{"compound": "NaLiS", "space_group": "P4/nmm", "method": "DFT-PBEsol", "density [g/cm³]": 1.99}
{"compound": "MoPt2Si3", "space_group": "Pmc2_1", "method": "r²SCAN, from the Fermi surface", "mean plasma frequency [eV]": 3.63}
{"compound": "Ba2SbI", "space_group": "R-3m", "method": "PBEsol, on the structure from r²SCAN+rVV10", "electronic permittivity in PBEsol": 6.94}
{"compound": "Zn3BeTe4", "space_group": "P-43m", "method": "r²SCAN+rVV10", "remark": "without LO-TO splitting", "highest zone-center phonon frequency [cm⁻¹]": 419}